Task: estimate the HSE06 result for AlNbTi (space group P6_3/mmc) (applied [11-20]–[1-100] shear of +1.2%).
Answer: density of states within about 0.2 eV of the Fermi energy 0.287 states/eV per atom, elastic strain energy 0.691 meV per atom and shear stress 1.133 GPa

Task: estimate the PBEsol result for GaLiTe2 (space group P3m1).
Answer: density of states within about 0.2 eV of the Fermi energy 0.264 states/eV per atom and average band velocity magnitude at EF 4.082 10⁵ m/s